Calculated properties

Crystal	System	Theory	Remark	Total arsenic spin population [electrons]	Total gallium spin population [electrons]	Total zirconium spin population [electrons]
cubic GaAs	Zr on the Ga site (Zr_Ga), q = 0, S = 1/2, point group approx. D2	r2SCAN on HSE06 geometries	another electronic state than HSE06's	0.15	0.15	0.70